Calculated properties

At the AM05 level, Pt7NiGe4Si4 (space group Pm) (remark: doubtful: it includes the strain energy of another functional's geometry) shows a formation enthalpy of -0.5 eV atom⁻¹.
At the r2SCAN meta-GGA level, rock salt zinc monoxide (remark: doubtful: it includes the strain energy of another functional's geometry) shows a formation enthalpy of -1.6 eV atom⁻¹. Measurements on ZnO (P63mc) find a formation enthalpy of -348.28 kJ/mol (298.15 K).
According to DFT (PBE), TiWRuAg (space group P4mm) has a formation enthalpy of 0.0 eV atom⁻¹.
According to DFT (PBE), AuSbS$_{2}$ (space group C2/m) has a formation enthalpy of 0.0 eV atom⁻¹.
According to DFT (PBEsol), Cu2CdWO4 (space group I4mm) has a formation enthalpy of -0.8 eV atom⁻¹.
At the DFT (PBEsol) level, CsInTe3 (space group P21/c) shows a formation enthalpy of -0.5 eV atom⁻¹.
At the rev-vdW-DF2 level, dilead trioxide (Pb$_{2}$O$_{3}$) (space group Cmcm) shows a formation enthalpy of -1.1 eV atom⁻¹. When Pb2O3 (P21/c) is measured, the formation enthalpy is -491.7 kJ/mol, or -1.019 eV/atom (298 K).
According to SCAN, hafnium germanate (HfGeO$_{4}$) (space group R$\bar{3}$m) (remark: doubtful: it includes the strain energy of another functional's geometry) has a formation enthalpy of -2.6 eV atom⁻¹.
At the DFT (PBE) level, Zn$_{3}$InGaO$_{6}$ (space group R3m) shows a formation enthalpy of -1.6 eV atom⁻¹.
According to DFT (PBEsol), WMoGeSi3 (space group Amm2) has a formation enthalpy of -0.4 eV atom⁻¹.
According to DFT-LDA, In$_{6}$P$_{5}$As (space group C222) has a formation enthalpy of -0.2 eV atom⁻¹.
At the PBE+U level, monoclinic CoZnV2O7 (space group C2) shows a formation enthalpy of -2.1 eV atom⁻¹.